According to r2SCAN+rVV10, GaAuCu2Te4 [No. 121] has a Fermi-level DOS including spin-orbit effects of 0.53 per eV per atom. At the r2SCAN+rVV10 level, VCuCs2S4 [No. 70] shows a heat of formation of -1.25 eV/atom. According to r2SCAN, Au5Mg4Sb [No. 123] has a shear modulus of elasticity of 19.3 GPa, a Young's modulus of elasticity of 54.1 GPa, a lateral contraction ratio ν of 0.40, a volumetric mass density of 10.8 g/cc, a bulk modulus B of 89.0 GPa and an AU of 1.5. At the r2SCAN level, Ga4Ir2Sr3 [No. 12] shows a volume-normalised absorption cross-section of a small spherical particle in water over 400–700 nm of 19 μm²/μm³ and a volume-normalised absorption cross-section of a small spherical particle in water over 700–1350 nm of 6.5 μm²/μm³.